First-principles data

polar orthorhombic HfO₂ (Pca2₁), complex of Sr on the Hf site and N on the O site, charge 0, spin 1/2, on the O site with 3 Hf at a mean 2.10 Å, about C1 symmetry, nucleus: Hf with 7 O at 2.02 to 2.34 Å, 2.97 Å from the atom with the most spin
functional: DD-PBE0 on HSE06 geometries
remark: the electron may be partly the host's own
integrated spin magnetization in the atom's Voronoi volume: 0.008 electrons

4H-SiC, complex of Ti on the Si site and P on the C site, 4H polytype, charge 0, spin 1/2, on the quasi-cubic site of C and the quasi-cubic site of Si, about Cs symmetry, nucleus: P with 3 Si at 2.15 to 2.16 Å and 1 Ti at 2.36 Å, part of the defect, 2.36 Å from the atom with the most spin
functional: PBEsol on HSE06 geometries
remark: not fully relaxed
integrated spin magnetization in the atom's Voronoi volume: 0.029 electrons